| crystal | space group | functional | maximum local moment m_max [Bohr magnetons] | μ_0M_s [T] | magnitude of the spin polarization at the Fermi level [%] | energy by which FM order is favored over the best competing order [meV per magnetic atom] |
|---|---|---|---|---|---|---|
| tetragonal EuRhGeH | P4/nmm | r2SCAN | 6.52 | 1.18 | 75 | 9 |
| cubic ZrFe₄Co | F4̄3m | r2SCAN | 2.60 | 1.59 | 61 | 162 |